PBE+D3 run on trigonal LiAg₂ (P-3m1, trigonal), (0001) facet, 13.6 Å film finished: work function = 4.02 eV
GGA-PBEsol run on monoclinic Ge₇Si₃ (Cm, monoclinic), V_Si[0] defect (site 1 of 2), 30-atom cell, Ge-rich (remark: doubtful) finished: defect formation energy = 2.44 eV
r²SCAN run on orthorhombic Ga₄AlSb₅ (Imm2, orthorhombic), (100) facet, 8.8 Å film finished: electron affinity = 3.93 eV
MACE-MPA-0 (machine-learned potential) run on hexagonal Y166 (P6/mmm, hexagonal) finished: energy of formation = -0.18 eV/atom
r2SCAN0 run on rhombohedral Ru₄Ge₃Si (R3, rhombohedral) (remark: doubtful) finished: calculated widest gap near the Fermi level = 1.530 eV, calculated gap between filled and empty levels = 1.530 eV
revTPSS run on TiO2-II (Pbcn) (remark: doubtful: it includes the strain energy of another functional's geometry) finished: energy of formation = -2.98 eV/atom; vs experiment: TiO2 (rutile, P42/mnm): formation enthalpy -225.7 kcal/mol, or -3.262 eV/atom
GGA-PBE run on tetragonal Nb₃B₂ (P4/mbm, tetragonal), (100) facet, 12.4 Å film finished: density of states within about 0.2 eV of the Fermi level = 0.522 states/eV per atom
GGA-PBEsol run on Fe2CoNi (P4/mmm), (110) surface, 6.1 Å film finished: surface energy = 2.31 J/m2
RPBE run on rhombohedral Sn₂GeSi (R3m, rhombohedral), (11-20) facet, 4.3 Å film, hydrogen-capped finished: ionization energy = 4.86 eV
PET-OMat-S (machine-learned potential) run on B20 manganese monosilicide, (001) facet, 9.0 Å film finished: surface energy = 2.06 J/m2
GGA-PBEsol run on orthorhombic Cd₂ZnSeTe₂ (Imm2, orthorhombic), (010) facet, 4.3 Å film finished: ionization energy = 5.16 eV
HSE run on SnSiO4 (Cmmm), N substituting for O (3-fold site), 1 in 16 finished: calculated gap between filled and empty levels = 2.617 eV, net spin moment of the cell = 1 μB, largest spin moment on one atom = 0.592 μB